DFT results

compound & case & theory & remark & intensity-weighted mean harmonic frequency [cm⁻¹] \\
\hline
fluorinated wurtzite ZnO(0001), with 5.6 bridging F per nm² & band of the symmetric Zn-F stretch of F bonded to three Zn (mixed with the motion of the slab's own bonds; 6 modes per cell), supercell cross-section 1.1 nm² & PBEsol & such values missed their lab check in r2SCAN+rVV10; the slab has an unscreened polarization field; less sure, as it couples to atoms that were held & 355 \\